| Crystal | Symmetry | System | Theory | Remark | Product ρλ of resistivity and mean free path (constant mean free path, along a) [×10⁻¹⁶ Ω m²] | Product ρλ of resistivity and mean free path (constant mean free path, along b) [×10⁻¹⁶ Ω m²] | Product ρλ of resistivity and mean free path (constant mean free path, along c) [×10⁻¹⁶ Ω m²] | Product ρλ of resistivity and mean free path (constant mean free path, from the conductivity's mean over directions) [×10⁻¹⁶ Ω m²] |
|---|---|---|---|---|---|---|---|---|
| Li4Ba3Bi4 | Immm | r2SCAN structure, axes a < b < c | LAK | without dispersion, so weakly bound layers or chains may lie too far apart | 125 | 62.1 | 567 | 116 |